formula & space group & case & theory & remark & result \\
\hline
monoclinic HfO$_2$ & P2$_1$/c & H$_{i}$-W$_{Hf}$ associate & HSE & some electrons of W_Hf–H_i(-3) may be the host's own & pairing energy ((W$_{Hf}$–H$_{i}$)$^{3-}$ from W$_{Hf}^{-}$ + H$_{i}^{-}$ + e⁻, positive = bound) 0.47 eV \\
α-GaN & - & F$_{i}$-As$_{N}$ associate & r²SCAN & the host may rearrange around As_N–F_i(+1); As_N–F_i can rearrange into a lower defect & metastable charge-state transition level (2+/+) referenced to the VBM -0.09 eV; metastable charge-state transition level (+/0) referenced to the VBM 0.97 eV \\
beta-CaB$_4$O$_7$ & - & Ge$_{B}$ defect, 4b (0.12, 0.67, 0.49) & r2SCAN with HSE06 band edges & - & charge-state transition level (+/−) referenced to the VBM 4.79 eV; charge-state transition level (+/−) under the CBM 3.80 eV; charge-state transition level (−/3−) referenced to the VBM 7.08 eV; charge-state transition level (−/3−) under the CBM 1.51 eV \\
Mg$_2$BaP$_2$ & P$\bar{3}$m1 & Mg$_{i}$ defect, defect formation energy minimized over growth conditions & r2SCAN+rVV10 with HSE06 band edges & further charges may be stable & defect formation energy at the valence band maximum (q = +2) -1.73 eV; defect formation energy at the valence band maximum (q = +1) -0.05 eV; defect formation energy at the valence band maximum (q = 0) 1.71 eV \\
HfCu2P2 & P-3m1 & (10-12) surface, ending in P over Cu & r²SCAN & - & E$_{vac}$ − E$_F$ 4.37 eV \\
4H-SiC & - & Ge$_{Si}$-As$_{Si}$ associate & r²SCAN & - & lowest obtained energy ΔE$_{min}$ at 4.36 Å defect spacing and charge +1, measured from the closest-pair configuration -0.01 eV \\
C22H34Co2N2O20 & P-1 & (10-1) surface, ending in CoO2 over H, from the bulk band edges & HSE & - & E$_{vac}$ − E$_{VBM}$ 6.74 eV \\
Rh$_4$Mg$_4$Ca$_5$ & I4/m & (110) surface plane, terminated by a half-occupied layer of Ca, with Ca and Rh beneath & r²SCAN & - & surface energy γ 0.85 J m⁻² \\